Relaxed structures from a DFT study of randomly placed Ga atoms on Ir sites in Ir (Fm-3m); 12.0 per 100 lattice sites

They can include metastable forms, forms that only their symmetry keeps from distorting, and reference structures, such as a clean host or a free molecule. Many lattices were held, and may come from another functional. Learned potentials proposed many of the starting structures, and made any amorphous part.

A periodic cell (25 Ga and 183 Ir atoms), relaxed in PBEsol with the lattice free:
208
Lattice="3.8415 -9.6064 9.585 3.827 -7.6825 -11.4935 13.4092 5.7574 0.0078" pbc="T T T"
Ir 5.729 -7.649 -9.595
Ga 7.71 -5.785 -9.554
Ir 11.484 -5.787 -9.576
Ir 9.6 -3.802 -9.579
Ir 13.401 -3.836 -9.561
Ir 17.206 -3.838 -9.597
Ir 15.297 -1.932 -9.557
Ga 5.729 -9.6 -7.758
Ir 9.567 -9.594 -7.653
Ir 3.828 -7.681 -7.672
Ir 11.488 -7.67 -7.676
Ir 5.755 -5.765 -7.684
Ir 13.411 -5.777 -7.654
Ir 17.239 -5.776 -7.656
Ir 13.389 -1.931 -7.657
Ir 15.306 -0.012 -7.665
Ir 7.662 -7.718 -7.622
Ir 9.598 -5.763 -7.643
Ir 7.683 -3.854 -7.642
Ga 11.498 -3.891 -7.645
Ir 15.322 -3.843 -7.642
Ir 7.675 -9.657 -5.76
Ir 11.501 -9.594 -5.762
Ga 5.731 -7.704 -5.771
Ir 7.644 -5.769 -5.76
Ga 1.933 -3.859 -5.754
Ir 5.735 -3.834 -5.774
Ir 17.229 -3.841 -5.769
Ga 5.744 -11.551 -5.695
Ir 9.575 -11.536 -5.728
Ir 9.571 -7.706 -5.731
Ir 13.411 -7.676 -5.739
Ir 17.243 -7.679 -5.713
Ir 3.842 -5.765 -5.745
Ir 11.497 -5.799 -5.715
Ir 15.338 -5.782 -5.737
Ir 13.419 -3.86 -5.736
Ir 9.592 -3.829 -5.729
Ir 7.659 -1.916 -5.717
Ir 11.487 -1.913 -5.72
Ir 15.335 -1.904 -5.732
Ir 13.404 -0.02 -5.747
Ir 7.671 -7.691 -3.862
Ir 5.733 -1.908 -3.862
Ir 7.666 0.021 -3.873
Ir 9.608 -13.444 -3.79
Ir 7.684 -11.523 -3.819
Ir 11.508 -11.518 -3.831
Ir 15.332 -11.502 -3.821
Ir 5.75 -9.607 -3.811
Ir 9.585 -9.605 -3.831
Ir 13.406 -9.613 -3.827
Ir 17.247 -9.609 -3.824
Ir 3.845 -7.687 -3.827
Ir 11.503 -7.685 -3.81
Ir 15.315 -7.687 -3.836
Ir 19.166 -7.695 -3.812
Ga 5.736 -5.764 -3.838
Ir 9.556 -5.77 -3.838
Ir 13.407 -5.759 -3.824
Ir 17.242 -5.76 -3.828
Ir 3.816 -3.833 -3.824
Ir 7.614 -3.848 -3.821
Ir 11.491 -3.839 -3.842
Ir 15.333 -3.843 -3.814
Ir 13.398 -1.93 -3.825
Ir 11.514 -0.01 -3.819
Ir 15.335 -0.004 -3.826
Ir 13.439 1.935 -3.83
Ir 9.524 -1.952 -3.743
Ga 9.615 0.038 -1.951
Ir 9.571 -15.354 -1.906
Ir 11.502 -13.484 -1.887
Ga 15.349 -13.476 -1.933
Ir 7.666 -13.425 -1.908
Ir 5.741 -11.521 -1.919
Ir 9.607 -11.517 -1.918
Ir 13.4 -11.519 -1.914
Ir 17.207 -11.531 -1.922
Ga 7.679 -9.606 -1.906
Ir 11.47 -9.598 -1.916
Ir 15.336 -9.57 -1.923
Ga 19.136 -9.619 -1.897
Ir 5.75 -7.699 -1.903
Ir 9.588 -7.681 -1.908
Ir 13.43 -7.701 -1.904
Ir 17.233 -7.685 -1.913
Ir 7.646 -5.811 -1.918
Ir 11.52 -5.775 -1.908
Ga 15.339 -5.772 -1.906
Ir 3.836 -5.745 -1.929
Ir 1.929 -3.869 -1.92
Ga 5.7 -3.853 -1.881
Ga 9.611 -3.914 -1.944
Ir 13.402 -3.859 -1.903
Ir 17.246 -3.832 -1.914
Ir 3.831 -1.915 -1.908
Ga 7.579 -1.881 -1.945
Ir 11.474 -1.929 -1.863
Ir 15.318 -1.94 -1.892
Ir 5.717 0.001 -1.92
Ir 13.413 -0.008 -1.902
Ir 11.503 1.915 -1.923
Ir 13.397 3.832 -1.896
Ir 7.723 -3.798 -0.062
Ir 7.715 -0.032 -0.054
Ir 7.676 -15.383 0.005
Ga 9.546 -13.403 0.044
Ir 7.654 -11.526 -0.003
Ir 11.53 -11.525 0.005
Ga 15.339 -11.452 0.009
Ir 5.718 -9.606 0.026
Ir 9.572 -9.627 0.026
Ir 13.406 -9.601 0.032
Ir 17.27 -9.59 0.022
Ga 3.833 -7.671 0.002
Ir 7.66 -7.684 0.008
Ir 11.496 -7.682 0.017
Ir 15.312 -7.716 0.027
Ir 19.174 -7.667 0.01
Ir 5.768 -5.792 0.003
Ir 9.592 -5.775 0.026
Ir 13.414 -5.782 0.012
Ir 17.23 -5.769 0.01
Ir 3.809 -3.86 0.024
Ir 11.539 -3.86 0.034
Ir 15.316 -3.835 0.029
Ir 1.915 -1.921 0.006
Ir 5.753 -1.93 0.006
Ir 13.406 -1.928 0.01
Ir 3.839 -0.015 -0.001
Ir 11.522 -0.002 0.032
Ir 15.319 -0.014 0.003
Ir 5.761 1.922 -0.007
Ir 9.599 1.883 0.005
Ir 13.415 1.909 0.017
Ga 11.465 3.853 0.015
Ga 9.626 -1.936 0.113
Ir 7.647 -13.457 1.934
Ir 5.757 -11.51 1.922
Ir 9.58 -11.525 1.922
Ir 13.402 -11.533 1.939
Ir 7.679 -9.61 1.921
Ir 11.502 -9.61 1.925
Ir 5.753 -7.69 1.919
Ir 9.583 -7.695 1.94
Ir 13.416 -7.694 1.938
Ir 17.255 -7.686 1.91
Ir 3.835 -5.761 1.915
Ir 7.669 -5.755 1.906
Ir 11.477 -5.771 1.946
Ir 15.335 -5.774 1.919
Ir 13.408 -3.863 1.948
Ir 1.92 -3.844 1.93
Ir 5.765 -3.839 1.889
Ir 9.585 -3.832 1.925
Ir 17.231 -3.846 1.931
Ir 3.837 -1.914 1.911
Ir 7.647 -1.92 1.917
Ir 11.526 -1.927 1.949
Ir 15.33 -1.917 1.941
Ir 5.742 0.007 1.909
Ir 9.588 0.019 1.921
Ir 13.424 0.016 1.931
Ir 11.492 1.922 1.92
Ir 15.33 -9.601 1.962
Ir 7.642 -11.536 3.836
Ir 5.741 -9.622 3.816
Ir 9.581 -9.592 3.831
Ir 3.849 -7.659 3.831
Ir 7.645 -7.671 3.826
Ir 11.482 -7.678 3.842
Ir 5.773 -5.766 3.829
Ir 17.24 -5.772 3.848
Ir 3.864 -3.855 3.817
Ir 7.679 -3.863 3.809
Ir 11.499 -3.844 3.841
Ir 15.341 -3.838 3.811
Ir 9.579 -1.924 3.832
Ir 11.505 -0.026 3.841
Ir 15.331 0.001 3.838
Ga 13.427 -9.628 3.855
Ir 15.347 -7.675 3.856
Ir 9.604 -5.783 3.86
Ir 13.413 -5.755 3.855
Ir 13.427 -1.927 3.87
Ga 9.523 -7.716 5.74
Ir 9.58 -3.845 5.748
Ir 11.486 -1.925 5.745
Ir 5.754 -11.51 5.772
Ir 7.646 -9.61 5.754
Ir 5.765 -7.69 5.75
Ir 13.419 -7.676 5.753
Ir 3.868 -5.77 5.75
Ga 11.504 -5.759 5.796
Ir 15.342 -5.797 5.766
Ir 7.664 -5.738 5.757
Ga 13.471 -3.805 5.768
Ga 17.239 -3.84 5.758
Ir 15.355 -1.867 5.764
Ir 11.47 -7.708 7.646
Ir 5.737 -9.608 7.674
Ir 3.85 -7.677 7.672
Ir 7.659 -7.689 7.686
Ir 9.574 -5.775 7.667
Ir 13.438 -5.782 7.665
Ir 15.34 -3.833 7.661
Ir 3.849 -9.606 9.572

A periodic cell (25 Ga and 183 Ir atoms), relaxed in PBEsol with the lattice free:
208
Lattice="3.8354 -7.6796 -11.5122 -11.5064 3.8323 -7.6699 7.6672 11.5015 -3.8268" pbc="T T T"
Ir -1.928 3.829 -21.096
Ir 0.013 5.732 -21.099
Ir -5.749 -1.923 -19.191
Ir -3.846 -0.019 -19.177
Ir -1.958 1.89 -19.208
Ir -3.837 3.829 -19.192
Ir -0.015 3.852 -19.186
Ir -1.916 5.732 -19.172
Ir 1.927 5.737 -19.175
Ir 0.005 7.66 -19.168
Ir -7.684 -1.946 -17.271
Ir -3.849 -1.919 -17.275
Ir -5.759 -0.013 -17.261
Ir -1.928 -0.019 -17.27
Ga -0.081 1.903 -17.334
Ir 3.842 1.915 -17.266
Ir -1.931 3.832 -17.267
Ir 5.732 3.86 -17.258
Ir 0.016 5.728 -17.254
Ga 3.824 5.722 -17.279
Ir -3.859 5.763 -17.253
Ir -1.91 7.662 -17.279
Ir -5.758 -3.846 -17.234
Ir -3.82 1.899 -17.24
Ir 1.808 3.694 -17.174
Ir 1.938 7.631 -17.238
Ir 0 9.583 -17.248
Ir -3.823 -3.828 -15.357
Ir -5.752 -1.918 -15.351
Ir -1.915 -1.902 -15.358
Ir -7.67 -0.01 -15.362
Ir 0.096 0.079 -15.436
Ir -1.936 1.923 -15.357
Ir 5.754 1.91 -15.355
Ir -1.915 9.562 -15.351
Ir -0.018 -3.819 -15.336
Ir 1.923 -1.932 -15.338
Ir -3.824 -0.02 -15.34
Ir 3.849 0.006 -15.344
Ir -5.743 1.9 -15.334
Ga 1.972 1.909 -15.256
Ir -3.836 3.831 -15.339
Ir 3.828 3.84 -15.336
Ir 7.669 3.832 -15.34
Ga -0.06 3.905 -15.289
Ir -5.741 5.748 -15.326
Ir 1.934 5.735 -15.345
Ir -1.933 5.766 -15.341
Ir 5.74 5.754 -15.32
Ir 0.015 7.637 -15.331
Ir -3.823 7.687 -15.331
Ir 3.837 7.686 -15.32
Ir 1.915 9.571 -15.345
Ga -0.011 -1.911 -13.451
Ir -0.024 -5.76 -13.426
Ir 1.886 -3.876 -13.433
Ir -1.934 -3.845 -13.444
Ir -3.826 -1.934 -13.438
Ga 3.836 -1.928 -13.429
Ir -9.551 -0.006 -13.431
Ir -5.753 -0.019 -13.431
Ir -1.906 -0.013 -13.43
Ir 1.926 -0.045 -13.43
Ir 5.752 -0.01 -13.406
Ir -7.663 1.906 -13.427
Ir -3.834 1.905 -13.43
Ir -0.028 1.907 -13.427
Ir 3.892 1.898 -13.429
Ir 7.647 1.923 -13.416
Ir -5.748 3.83 -13.419
Ir -1.945 3.825 -13.4
Ir 5.755 3.814 -13.427
Ga 9.553 3.826 -13.407
Ir 1.927 3.859 -13.423
Ir 3.819 5.738 -13.429
Ir -3.843 5.769 -13.445
Ir -0.015 5.765 -13.377
Ir 7.645 5.78 -13.416
Ir -5.754 7.687 -13.421
Ir -1.901 7.679 -13.411
Ga 1.918 7.658 -13.388
Ir 5.738 7.669 -13.411
Ir -3.831 9.571 -13.416
Ir -0.01 9.583 -13.427
Ir 3.821 9.568 -13.409
Ir -1.91 11.493 -13.413
Ir 1.909 -5.743 -11.506
Ir -0.018 -3.837 -11.496
Ir 3.824 -3.846 -11.528
Ir -1.924 -1.933 -11.511
Ir 1.937 -1.917 -11.482
Ir 5.766 -1.934 -11.493
Ir -7.669 -0.015 -11.499
Ir -3.83 -0.01 -11.528
Ir 0.008 -0.003 -11.53
Ir 3.847 0.007 -11.501
Ir -9.567 1.924 -11.514
Ir -5.74 1.896 -11.507
Ir -1.925 1.912 -11.529
Ga 1.958 1.918 -11.55
Ir 5.759 1.925 -11.478
Ir -7.661 3.828 -11.515
Ir -3.838 3.832 -11.5
Ir 0.006 3.791 -11.534
Ir 3.825 3.839 -11.503
Ir 7.685 3.837 -11.504
Ir -5.768 5.741 -11.521
Ir -1.919 5.739 -11.523
Ir 1.906 5.721 -11.491
Ga 5.713 5.711 -11.487
Ir 9.569 5.752 -11.496
Ir -3.834 7.651 -11.493
Ir -0.018 7.672 -11.474
Ir 3.874 7.674 -11.486
Ga 7.719 7.71 -11.489
Ir -5.756 9.596 -11.493
Ir -1.928 9.588 -11.497
Ir 1.909 9.608 -11.51
Ir -3.854 11.503 -11.501
Ir 0.011 11.487 -11.495
Ir -1.924 13.375 -11.503
Ir 1.921 -3.831 -9.601
Ir 0.005 -1.885 -9.617
Ir 3.841 -1.924 -9.596
Ir -5.753 -0.017 -9.603
Ir -1.945 -0.041 -9.601
Ir 1.911 0.004 -9.624
Ir 5.768 -0.007 -9.593
Ir -7.664 1.919 -9.589
Ga -3.807 1.912 -9.578
Ga -0.062 1.858 -9.591
Ir 3.835 1.905 -9.57
Ir -9.594 3.807 -9.598
Ir -5.75 3.833 -9.596
Ir -1.928 3.844 -9.575
Ir 1.886 3.815 -9.564
Ir 5.736 3.826 -9.57
Ir -7.673 5.739 -9.585
Ir -3.834 5.742 -9.596
Ga -0.053 5.724 -9.619
Ir 3.807 5.743 -9.561
Ir 7.661 5.732 -9.615
Ir -5.754 7.651 -9.592
Ir -1.931 7.687 -9.566
Ga 1.968 7.68 -9.565
Ir 5.726 7.658 -9.565
Ir -3.836 9.593 -9.567
Ir -0.014 9.578 -9.586
Ir 3.818 9.597 -9.578
Ir -1.909 11.499 -9.57
Ir 1.913 11.492 -9.572
Ir -0.003 13.432 -9.584
Ir -1.91 -1.924 -7.654
Ir 1.943 -1.906 -7.672
Ir -3.828 -0.038 -7.677
Ir 0.01 0.008 -7.665
Ga 3.832 -0.011 -7.669
Ir -5.758 1.885 -7.677
Ir -1.905 1.912 -7.659
Ir 1.948 1.917 -7.651
Ga -11.454 3.792 -7.731
Ga -7.688 3.824 -7.672
Ir -3.834 3.841 -7.678
Ir 3.821 3.815 -7.68
Ir -1.929 5.718 -7.675
Ir -5.746 5.752 -7.668
Ir 5.767 5.761 -7.664
Ir 0.045 7.638 -7.705
Ga 7.737 7.629 -7.722
Ir -3.838 7.654 -7.683
Ir 1.924 9.604 -7.65
Ga 5.711 9.64 -7.693
Ir 3.826 11.517 -7.659
Ga 0.008 3.822 -7.596
Ir 1.916 5.72 -7.642
Ir 3.877 7.695 -7.628
Ir -1.933 9.545 -7.635
Ir -0.03 11.475 -7.644
Ir 0 -1.91 -5.758
Ir -1.911 0.004 -5.761
Ga -3.836 1.933 -5.753
Ir -0.01 1.898 -5.756
Ir -5.768 3.841 -5.766
Ir -3.859 5.746 -5.755
Ga -1.85 7.595 -5.809
Ir 1.926 7.652 -5.77
Ir 7.601 9.478 -5.848
Ir 1.914 -0.01 -5.748
Ir 3.845 1.924 -5.739
Ir 1.934 3.813 -5.707
Ir -1.925 3.854 -5.737
Ir 0.013 5.736 -5.732
Ir 3.834 5.721 -5.734
Ga 5.699 7.66 -5.679
Ir 3.802 9.61 -5.718
Ir 5.739 11.503 -5.727
Ir -5.767 1.915 -3.867
Ir -0.006 -0.013 -3.826
Ir -1.919 1.911 -3.839
Ga 1.9 1.899 -3.831
Ir -0.01 3.835 -3.837
Ir 3.845 3.837 -3.813
Ir 1.937 5.746 -3.825
Ir 3.813 7.674 -3.825
Ir 5.77 9.626 -3.803
Ir 0 1.918 -1.91
Ir 1.921 3.821 -1.908
Ir 3.824 5.744 -1.925

A periodic cell (25 Ga and 183 Ir atoms), relaxed in PBEsol with the lattice free:
208
Lattice="0.0063 11.5174 -7.6686 -0.0059 -7.6713 -11.4922 -15.3494 -0.0094 -0.0017" pbc="T T T"
Ir -11.539 1.928 -17.26
Ir -13.436 3.833 -17.284
Ir -1.888 3.823 -17.263
Ga -15.332 1.874 -17.22
Ir -7.675 1.912 -17.217
Ir -3.818 1.926 -17.238
Ir -9.585 3.82 -17.249
Ir -5.739 3.848 -17.237
Ir -5.756 -1.916 -15.321
Ir -11.506 0.012 -15.348
Ir -7.679 -0.02 -15.348
Ir -3.845 -0.011 -15.331
Ir -0.006 0.006 -15.32
Ir -13.409 1.933 -15.308
Ir -9.612 1.936 -15.326
Ir -5.756 1.927 -15.337
Ir -1.933 1.935 -15.316
Ir -15.345 3.841 -15.34
Ir -11.511 3.819 -15.314
Ir -7.675 3.841 -15.35
Ir -3.838 3.85 -15.343
Ir -9.578 5.743 -15.319
Ir -1.913 5.744 -15.349
Ir -13.446 5.752 -15.33
Ir -5.771 5.765 -15.333
Ir -13.425 -3.791 -13.413
Ir -9.62 -3.794 -13.419
Ir -5.749 -3.818 -13.43
Ir -1.93 -3.809 -13.422
Ir -15.338 -1.908 -13.409
Ir -7.694 -1.911 -13.406
Ir -3.826 -1.9 -13.406
Ga -11.511 -1.835 -13.448
Ir -13.438 0.038 -13.422
Ir -9.568 0.029 -13.425
Ir -5.753 0.009 -13.415
Ir -1.926 0.031 -13.429
Ir -11.496 1.898 -13.413
Ga -7.68 1.938 -13.406
Ir -3.838 1.911 -13.417
Ir -0.022 1.936 -13.421
Ir -13.423 3.834 -13.419
Ir -9.622 3.848 -13.381
Ir -5.701 3.833 -13.414
Ir -1.921 3.851 -13.422
Ga -7.64 5.7 -13.413
Ir -15.346 5.765 -13.402
Ir -11.516 5.765 -13.44
Ir -3.823 5.754 -13.421
Ir -9.631 -5.77 -11.498
Ir -5.753 -5.777 -11.498
Ga -13.483 -5.742 -11.548
Ga -1.952 -5.69 -11.5
Ir -15.336 -3.804 -11.502
Ga -11.455 -3.799 -11.481
Ga -7.679 -3.845 -11.473
Ir -3.878 -3.835 -11.501
Ir -13.449 -1.921 -11.499
Ir -9.586 -1.887 -11.493
Ir -5.755 -1.901 -11.488
Ga -1.911 -1.933 -11.492
Ir -15.334 0.008 -11.499
Ir -11.527 0.001 -11.488
Ir -7.669 -0.026 -11.496
Ir -3.851 0.007 -11.492
Ir -13.431 1.906 -11.484
Ir -9.632 1.944 -11.496
Ir -5.723 1.926 -11.498
Ir -1.914 1.907 -11.494
Ir -15.339 3.84 -11.484
Ir -11.535 3.819 -11.487
Ir -7.666 3.84 -11.495
Ir -3.847 3.838 -11.492
Ir -13.43 5.747 -11.493
Ga -9.633 5.766 -11.46
Ir -5.756 5.758 -11.509
Ir -1.924 5.768 -11.506
Ir -15.331 7.679 -11.508
Ir -11.542 7.67 -11.502
Ir -7.669 7.687 -11.519
Ir -3.84 7.656 -11.492
Ir -15.335 -5.778 -9.565
Ir -7.702 -5.799 -9.596
Ir -3.852 -5.755 -9.589
Ir -13.374 -3.898 -9.634
Ir -9.611 -3.834 -9.577
Ir -5.725 -3.84 -9.589
Ir -1.92 -3.837 -9.554
Ir -15.331 -1.932 -9.561
Ir -11.507 -1.921 -9.589
Ir -7.673 -1.858 -9.56
Ir -3.831 -1.922 -9.593
Ir -13.432 -0.01 -9.565
Ir -9.617 -0.016 -9.582
Ir -5.753 0.008 -9.568
Ir -1.914 -0.004 -9.572
Ir -11.516 1.928 -9.561
Ga -7.711 1.911 -9.618
Ir -3.816 1.915 -9.574
Ir -0.003 1.915 -9.563
Ir -13.453 3.847 -9.564
Ir -9.602 3.811 -9.571
Ir -5.76 3.832 -9.571
Ir -1.92 3.839 -9.596
Ir -7.663 5.74 -9.584
Ir -3.83 5.74 -9.578
Ir -11.509 5.752 -9.596
Ir 0.002 5.756 -9.6
Ir -13.421 7.678 -9.585
Ir -5.766 7.669 -9.608
Ir -1.93 7.664 -9.587
Ir -0.02 9.545 -9.576
Ir -11.512 9.593 -9.584
Ir -7.673 9.587 -9.604
Ir -3.844 9.591 -9.593
Ga -11.476 -5.808 -9.491
Ir -9.594 7.644 -9.538
Ga -7.694 -3.853 -7.77
Ir -3.845 -3.838 -7.663
Ir -0.005 -3.841 -7.687
Ir -13.427 -1.932 -7.67
Ir -9.613 -1.906 -7.657
Ir -5.76 -1.914 -7.67
Ir -1.908 -1.911 -7.671
Ir -7.663 0.032 -7.672
Ir -3.842 -0.017 -7.664
Ir -13.414 1.917 -7.65
Ir -1.946 1.905 -7.666
Ir -11.514 3.834 -7.661
Ir -3.807 3.849 -7.656
Ir -7.671 3.856 -7.674
Ga -13.385 5.774 -7.66
Ir -9.615 5.751 -7.669
Ir -5.744 5.761 -7.67
Ir -1.907 5.758 -7.667
Ir -11.514 7.682 -7.683
Ir -7.677 7.67 -7.679
Ir -3.825 7.668 -7.669
Ir -0.018 7.651 -7.676
Ir -13.418 9.586 -7.674
Ir -9.578 9.611 -7.69
Ga -5.754 9.597 -7.681
Ir -1.963 9.596 -7.68
Ir -3.8 11.505 -7.671
Ir -11.492 -3.82 -7.648
Ir -11.487 0.007 -7.639
Ir -0.003 0.015 -7.645
Ir -9.581 1.906 -7.626
Ga -5.73 1.922 -7.619
Ga -0.038 3.792 -7.633
Ir -5.741 -3.857 -5.773
Ir -13.417 -3.838 -5.76
Ir -9.55 -3.847 -5.785
Ir -1.937 -3.842 -5.765
Ir -11.51 -1.922 -5.756
Ga -7.633 -1.919 -5.802
Ir -0.012 -1.941 -5.755
Ir -13.426 -0.011 -5.758
Ir -1.944 -0.014 -5.754
Ir -11.503 1.906 -5.762
Ir -7.656 1.921 -5.774
Ir -9.603 3.86 -5.761
Ir -15.339 5.751 -5.765
Ir -7.649 5.754 -5.763
Ir -3.85 5.768 -5.759
Ga -9.589 7.69 -5.76
Ir -5.758 7.689 -5.753
Ir -3.859 -1.934 -5.748
Ir -5.732 -0.024 -5.719
Ir -15.34 1.891 -5.706
Ir -3.828 1.927 -5.733
Ir -13.421 3.829 -5.734
Ir -5.744 3.839 -5.731
Ir -1.933 3.821 -5.73
Ir -11.497 5.752 -5.72
Ir -13.408 7.669 -5.736
Ir -1.923 7.663 -5.739
Ir -9.528 -0.036 -5.642
Ir -13.436 5.757 -3.859
Ga -9.67 -1.96 -3.783
Ir -13.445 -1.915 -3.837
Ir -5.752 -1.939 -3.816
Ir -1.93 -1.937 -3.836
Ir -11.57 -0.022 -3.816
Ga -7.614 0.044 -3.788
Ir -3.849 -0.009 -3.836
Ga -0.03 -0.037 -3.836
Ga -13.39 1.943 -3.827
Ga -9.646 1.942 -3.816
Ir -5.757 1.938 -3.84
Ir -1.916 1.914 -3.809
Ir -11.511 3.847 -3.817
Ir -7.681 3.842 -3.827
Ir -3.835 3.85 -3.826
Ir -0.007 3.849 -3.835
Ir -9.574 5.75 -3.837
Ir -1.926 5.757 -3.841
Ir -13.451 -0.031 -1.928
Ir -9.586 0.012 -1.934
Ir -5.736 0.017 -1.924
Ir -1.942 -0.012 -1.94
Ir -11.525 1.946 -1.864
Ir -7.683 1.93 -1.904
Ir -3.837 1.927 -1.924
Ir -0.028 1.912 -1.914
Ga -0.029 -0.038 -0.058
Ir -11.527 -0.014 -0.019
Ir -7.657 -0.016 -0.031
